## polar orthorhombic (space group No. 29) ZrO₂ co-substituted with Y (12.5% of cation sites) and Ti (6.25% of cation sites) plus compensating O-site vacancies (3.12% of O sites), σ = 0, Zr₂₆Y₄Ti₂O₆₂ SQS (one configuration), monodomain, direction 1 = longest axis, direction 3 = +P defined from the fluorite structure
HSE06 results
remark: not checked against measurements; the polar phase is strongly distorted
elastic constant C44: 71 GPa
elastic constant C55: 61 GPa
elastic constant C66: 81 GPa